Computed values

vdW-DF3-opt1 predicts that a (110) film of MgInSnBi (about 7 Å thick (on the ordered crystal's own axes), with Cd for the outermost In) has an electronic density of states near the Fermi level (within about 0.2 eV) of 0.600 states/eV per atom.
DFT (PBEsol) predicts that the (100) surface plane of orthorhombic Ti₂CaN₃ in Immm (9.9 Å film) has a workfunction of 2.47 eV.
DFT (PBEsol) gives tetragonal Ir₈Nb in I4/mmm a compression modulus of 364 GPa.
DFT (PBEsol) predicts that chromium incorporated on the tantalum sublattice in α-Ta₂C (1 in 18) has a substitution energy of 1.44 eV.